tetragonal LiInO2 in No. 141 (+1% uniaxial strain along [001]) was studied in GGA-PBE, where its theoretical min. direct gap equals 2.115 eV.
tetragonal HfO2 in No. 137 (-2.4% biaxial strain in the (001) plane) was studied in GGA-PBEsol, where its theoretical min. direct gap equals 4.647 eV. As measured, unstrained HfO2 (phase not stated) has a smallest direct gap of 5.9 eV.
Within HSE06@PBE, Cd3S2Se in Cm (-2.25% biaxial strain in the (100) plane, other dimensions held) is found to have a theoretical min. direct gap of 1.863 eV.
Within TPSS, CsHgAs3O6 in R3 (+2% biaxial strain in the (0001) plane) is found to have a theoretical min. direct gap of 1.847 eV.
Within HSE06@PBE, monoclinic CO2 in No. 5 (-4.5% biaxial strain in the (001) plane) is found to have a theoretical min. direct gap of 10.31 eV.
monoclinic Na4SnO3 in No. 9 (-2.4% biaxial strain in the (100) plane, other dimensions held) was studied in PBE0@PBE, where its theoretical min. direct gap equals 3.590 eV.
Within HSE06@PBE, wurtzite Si0.5Ge0.5 (+2% uniaxial strain along [1-100]) is found to have a theoretical min. direct gap of 0.723 eV.
H2TaNbO6 in R3 was studied in LAK, where its theoretical min. direct gap equals 3.475 eV.
Within MS2, GeSiO4 in F-43m is found to have a theoretical min. direct gap of 4.468 eV.
Within PBE0@PBE, zinc-blende InP is found to have a theoretical min. direct gap of 1.978 eV. When InP (F-43m) is measured, the band gap is 1.35 eV (sphalerite, at Γ).
rhombohedral Ga2AlB3N6 in No. 146 (at 6 GPa) was studied in DFT-LDA, where its theoretical min. direct gap equals 1.293 eV.
rhombohedral YAlO3 in No. 148 (at 2 GPa) was studied in GGA-PBEsol, where its theoretical min. direct gap equals 4.837 eV.